compound & system & theory & remark & change in CBM energy due to doping, with the host atom cores as reference [eV] & unfolded weight at the conduction band edge Ec [%] & O share of the CB edge [%] \\
\hline
Si3Ge (P-4m2) with O on 6.25% of the Ge sites (7.5×10²⁰ cm⁻³) & ordered alloy, periodic array of neutral dopants, at the undoped r2SCAN lattice, site symmetry mm2, no spin-orbit coupling & r2SCAN & not checked against measurements & 0.217 & 82 & 4.0 \\